butane adsorbed on α-cristobalite SiO2(101) with 4.9 single silanols per nm², undissociated, 0.61 molecules/nm² | rev-vdW-DF2//r2SCAN+rVV10 (remark: the same calculation in r2SCAN+rVV10 missed its lab check) | adsorption energy (negative if bound): -0.31 eV
decomposition of surface-bound BN(CH3)2 to surface-bound N(CH3)2 and boron adatom on Mo(110) | r2SCAN+rVV10//rev-vdW-DF2 (remark: not checked against measurements) | ΔEr (each adsorbed species calculated separately): 0.39 eV
InGaZnO4 (amorphous, quench rate = 3 K/ps), O atom (bonded to 1 In and 2 Ga; to 2 Ga and 1 Zn without the defect; 3.61 Å from the defect) at an O vacancy holding two H (charge +2; as one H on metal and a hydroxyl; the missing O was bonded to 1 In, 1 Ga and 2 Zn; nearest metals Ga at 1.9 Å, Zn at 2.1 Å, Zn at 2.5 Å, In at 2.6 Å and Ga at 3.5 Å) | LAK on r2SCAN geometries (remark: such values missed their lab check; a learned potential made the glass; includes a lasting rearrangement of the glass) | ¹⁷O quadrupolar coupling constant C_Q: -0.82 MHz
bare Ru(0001) surface, reaction [C6H15O3Si]* + Hf(NMe2)4 → NMe2* + [C6H15O3Si]Hf(NMe2)3* (Hf(NMe2)4 = tetrakis(dimethylamido)hafnium) at a full inhibitor layer of trimethoxy(propyl)silane (bound by Si(nPr)(OMe)3 → SiC6H15O3* + ½ H2; 1.9 per nm²), in-plane cell area 1.57 nm², pressure of the gas 10 Pa | transition-state theory on r2SCAN+rVV10 (remark: not checked against measurements; an unconfirmed saddle; the product can fall back, so it assumes a further step that takes 1 s; with estimated vibrations) | lg(r_net / s⁻¹) per site, competing pathways excluded, T = 150 °C: -19.1 | lg(r_net / s⁻¹) per site, competing pathways excluded, T = 250 °C: -19.2 | lg(r_net / s⁻¹) per site, competing pathways excluded, T = 350 °C: -19.3
ZnO:Ti (P63mc, [Ti] = 1.2×10²¹ cm⁻³, 2.78% of Zn sites), neutral dopants in a periodic supercell, undoped r2SCAN lattice parameters, without SOC | TASK on r2SCAN geometries (remark: not checked against measurements; dopant states pin the Fermi level, so the carrier count is an estimate) | mean energy of the second-lowest minority-spin Ti d level in the conduction band (above the valence band edge): 4.14 eV | bottom of the second-lowest minority-spin Ti d level in the conduction band (above the valence band edge): 4.08 eV | top of the second-lowest minority-spin Ti d level in the conduction band (above the valence band edge): 4.38 eV | filling of the second-lowest minority-spin Ti d level in the conduction band: 0.0 % | share on Ti of the second-lowest minority-spin Ti d level in the conduction band: 79 %
hydroxylated (-111) surface of monoclinic HfO2 with 2.3 terminal OH/nm² and 2.3 bridging OH/nm², band of the C-O stretch of CO bonded to Mo (the higher in wavenumber of 2 such; one mode per cell) at the reacting site after the step Mo(CO)6 → Mo(CO)5* + CO, lateral cell size 1.3 nm² | rev-vdW-DF2 (remark: not checked against measurements; the product may have lower forms) | per-cell infrared absorption intensity for light polarized normal to the surface: 160 km/mol